Computed values

## MnSe in R-3m, P at the Se position, 1 in 14
DFT (PBEsol) results
ΔE_sub: 0.60 eV

## fluorite-type Al2Pt, (111) surface, 10.2 Å film
DFT (PBEsol) results
E_vac − EF: 4.26 eV

## NbP in I41md, (110) surface, 4.7 Å film
HSEsol results
E_vac − EF: 4.74 eV

## Mo in Im-3m, (110) surface, 13.2 Å film
DFT (PBE) results
remark: doubtful: it includes the strain energy of another functional's geometry
surface energy per unit area: 2.88 J/m^2
measured: Mo (Im-3m): mean surface energy 1.96 J/m² (solid at melting point)